* lead diselenide (Pa-3): DFT-HSE06 (remark: without LO-TO splitting) highest optical phonon frequency at Γ 282 cm⁻¹
* Zn2AgCu2Ca (P-3m1): DFT-HSE06 calculated E_g 0.00 eV